| formula | symmetry | case | functional | remark | result |
|---|---|---|---|---|---|
| HfZrO4 (HZO) | #7 | Co_Hf defect, total spin moment of 4 μB in the -1 charge state and 3 μB in the -2 charge state | DD-r²SCAN | the host also self-traps holes; such values missed their lab check | vertical emission energy if radiative (hole capture at charge -2) 1.27 eV; vertical photoionization energy (hole release from charge -1) 3.50 eV |
| monoclinic HfO2 | P21/c | interstitial Co, net spin 1 μB at charge 0 and 0 μB at charge -1 | r2SCAN | the host also self-traps holes; such energies were too low in their lab check | vertical emission energy if radiative (hole capture at charge -1) 3.06 eV |
| β-Ga2O3 | C2/m | Li on Ga's site, on the Ga site with 6 O neighbours at a mean 2.00 Å, net spin 1 μB at charge -1 and 0 μB at charge -2, in a metastable form at charge -1 | DD-r²SCAN | the host also self-traps holes; such values missed their lab check | vertical emission energy if radiative (hole capture at charge -2) 1.00 eV; vertical photoionization energy (hole release from charge -1) 3.49 eV |
| α-Al2O3 | R-3c | Sb on Al's site, net spin 1 μB at charge -1 and 0 μB at charge -2 | DD-r²SCAN | such values missed their lab check | vertical emission energy if radiative (electron capture at charge -1) 0.50 eV; vertical photoionization energy (electron release from charge -2) 3.73 eV; vertical emission energy if radiative (hole capture at charge -2) 6.42 eV; vertical photoionization energy (hole release from charge -1) 9.65 eV |
| alpha-quartz silicon dioxide | #154 | Fe_Si defect, total spin moment of 5 μB in the -1 charge state and 4 μB in the -2 charge state | DD-r²SCAN | such values missed their lab check | vertical emission energy if radiative (electron capture at charge -1) 0.38 eV; vertical photoionization energy (electron release from charge -2) 2.96 eV; vertical emission energy if radiative (hole capture at charge -2) 7.62 eV; vertical photoionization energy (hole release from charge -1) 10.20 eV |
| beta-silicon nitride | - | Os_Si defect, total magnetization (μB): 1 for q = -1, 0 for q = -2, metastable minimum for q = -1 | HSE06 | one charge is never the lowest (negative U); the spin is unsure; such energies were too low in their lab check | vertical emission energy if radiative (electron capture at charge -1) 2.95 eV; vertical photoionization energy (electron release from charge -2) 4.52 eV; vertical emission energy if radiative (hole capture at charge -2) 1.24 eV; vertical photoionization energy (hole release from charge -1) 2.82 eV |
| diamond-cubic Ge | Fd-3m | Bi on Ge's site next to a vacancy of Ge, net spin 1 μB at charge -2 and 0 μB at charge -3 | HSE06 | depends on the cell's size; such energies were too low in their lab check | vertical emission energy if radiative (electron capture at charge -2) 0.16 eV; vertical photoionization energy (electron release from charge -3) 0.25 eV; vertical emission energy if radiative (hole capture at charge -3) 0.54 eV; vertical photoionization energy (hole release from charge -2) 0.63 eV |
| Si (silicon) | - | nearest-neighbor C_Si–Va_Si pair, total spin moment of 1 μB in the +1 charge state and 0 μB in the 0 charge state | HSE06 | the spin is unsure; may be a broken-symmetry spin state; such energies were too low in their lab check | vertical emission energy if radiative (electron capture at charge +1) 0.71 eV; vertical photoionization energy (electron release from charge 0) 1.08 eV; vertical emission energy if radiative (hole capture at charge 0) 0.06 eV; vertical photoionization energy (hole release from charge +1) 0.43 eV |
| bixbyite In2O3 | Ia-3 | vacancy of In, on the In site with 6 O neighbours at a mean 2.19 Å, net spin 1 μB at charge 0 and 0 μB at charge -1 | r2SCAN | one charge is never the lowest (negative U); a lower electronic state was found; the host also self-traps holes; such energies were too low in their lab check | vertical emission energy if radiative (hole capture at charge -1) 0.37 eV |
| wurtzite AlN | P63mc | Cd on Al's site, net spin 1 μB at charge 0 and 0 μB at charge -1 | HSE06 | such energies were too low in their lab check | vertical emission energy if radiative (electron capture at charge 0) 3.99 eV; vertical photoionization energy (electron release from charge -1) 5.14 eV; vertical emission energy if radiative (hole capture at charge -1) 0.46 eV; vertical photoionization energy (hole release from charge 0) 1.60 eV |
| 4H-silicon carbide | - | Rh_i defect, total spin moment of 1 μB in the 0 charge state and 0 μB in the -1 charge state | DD-r²SCAN | such values missed their lab check | vertical emission energy if radiative (electron capture at charge 0) 1.04 eV; vertical photoionization energy (electron release from charge -1) 2.44 eV; vertical emission energy if radiative (hole capture at charge -1) 1.07 eV; vertical photoionization energy (hole release from charge 0) 2.47 eV |
| C (carbon) | #227 | Be_C defect, total spin moment of 3 μB in the +1 charge state and 2 μB in the 0 charge state | DD-r²SCAN | the spin is unsure; such values missed their lab check | vertical emission energy if radiative (electron capture at charge +1) 5.06 eV; vertical photoionization energy (hole release from charge +1) 0.52 eV |
| monoclinic ZrO2 | P21/c | Re on Zr's site, net spin 0 μB at charge +3 and 1 μB at charge +2 | r2SCAN | the host also self-traps holes; such energies were too low in their lab check | vertical emission energy if radiative (hole capture at charge +2) 0.19 eV; vertical photoionization energy (hole release from charge +3) 1.75 eV |
| InGaZnO4 | P2/m | Pt on Ga's site, with its cations ordered, net spin 1 μB at charge +2 and 0 μB at charge +1 | DD-r²SCAN | such values missed their lab check | vertical emission energy if radiative (electron capture at charge +2) 2.11 eV; vertical photoionization energy (hole release from charge +2) 1.98 eV |
| hexagonal La2O3 | P-3m1 | Zn on La's site, net spin 2 μB at charge +1 and 1 μB at charge 0 | r2SCAN | the same atoms are lower as another defect; such energies were too low in their lab check | vertical emission energy if radiative (electron capture at charge +1) 3.17 eV |
| MgO (magnesia) | - | P_O defect, total spin moment of 1 μB in the +2 charge state and 2 μB in the +1 charge state | r2SCAN | one charge is never the lowest (negative U); a lower electronic state was found; such energies were too low in their lab check | vertical emission energy if radiative (electron capture at charge +2) 1.59 eV; vertical photoionization energy (hole release from charge +2) 4.10 eV |
| zinc-blende SiGe | #216 | nearest-neighbor Ga_Si–Va_Si pair, chemically ordered alloy, total spin moment of 0 μ_B in the -1 charge state and 1 μ_B in the -2 charge state | DD-r²SCAN | the same atoms are lower as another defect; the spin is unsure; the pair isn't bound at some charges; such values missed their lab check | vertical emission energy if radiative (electron capture at charge -1) 0.35 eV; vertical photoionization energy (electron release from charge -2) 0.54 eV; vertical emission energy if radiative (hole capture at charge -2) 0.56 eV; vertical photoionization energy (hole release from charge -1) 0.75 eV |